r²SCAN run on AlGe3MoN5 (space group Pca2_1, #29) finished: magnetic moment = 0.00 μ_B/atom
r2SCAN+rVV10 run on YLaSiS5 (space group P2_12_12_1, #19) finished: magnetic moment = 0.00 μ_B/atom
r2SCAN+U run on NiBaO2 (space group Cmcm, #63) finished: magnetic moment = 0.00 μ_B/atom
r²SCAN run on Cu2VO5 (space group C2/c) finished: magnetic moment = 0.00 μ_B/atom
r²SCAN run on PaTh3La3O13 (space group R3m, #160) finished: magnetic moment = 0.00 μ_B/atom
r²SCAN run on ScCuBaS3 (space group Cmcm, #63) finished: magnetic moment = 0.00 μ_B/atom
r2SCAN+U run on FeOsO4 (space group I41md) finished: magnetic moment = 0.00 μ_B/atom
r²SCAN run on Nb15CrO13 (space group P4/mmm, #123) (remark: the magnetic order is undecided) finished: magnetic moment = 0.03 μ_B/atom